Computed values

HSE06@PBE run on trigonal GaAlN2 [P3m1], -1% biaxial strain parallel to (0001) finished: computed bandgap energy = 3.9 eV
LDA run on orthorhombic TaRuNiCo [Pmmm] finished: computed bandgap energy = 0.0 eV